Computed values

Formula; Case; Theory; Remark; ΔΦBn (doped − undoped) [eV]
interfacial carbon impurity on silicon lattice sites, CoSi2(110) on Si(110); 1.59×10¹⁴ cm⁻²; r²SCAN; "another sort of site lies lower; a lone dopant may differ; an idealized interface; this method failed its lab check"; 0.02
Ga in place of Si at the interface of NiSi2(001) on Si(001); 1.69×10¹⁴ per cm²; r²SCAN; "an idealized interface; this method failed its lab check"; 0.04
Al in place of Si at the interface of CoSi2(001) on Si(001), sevenfold; 0.84×10¹⁴ per cm²; r²SCAN; "another sort of site lies lower; an idealized interface; this method failed its lab check"; 0.02
substitutional Pt on the Al site at the Al(001)/Si(001) interface; 1.69×10¹⁴ cm⁻²; r²SCAN; "an idealized interface; this method failed its lab check"; -0.02